DFT results

According to MACE-MPA-0 (machine-learned potential), orthorhombic AgMo [Cmmm] (uniaxial [100] strain of +2.4%) has an energy relative to the unstrained cell of 0.765 meV/atom and a uniaxial stress, positive in tension of 0.576 GPa.

According to PBEsol, Cu2InAlSe4 [I-4] has a computed smallest direct gap of 0.248 eV.

At the PBE+D3(BJ) level, trigonal MoWS3Se [P3m1] (-2.25% biaxial strain parallel to (0001)) shows a lattice constant a of 3.110 Å, a lattice constant c of 12.34 Å, a density of 7.309 g/cm³, a mean distance to the nearest neighbour of 2.412 Å, a shortest distance from S to its first shell of neighbours of 2.391 Å and a longest distance from S to its first shell of neighbours of 2.392 Å.

According to PBE, monoclinic Ni2PdPtSi4 [Pm] has a density of states within about 0.2 eV of the Fermi level of 0.335 states/eV per atom.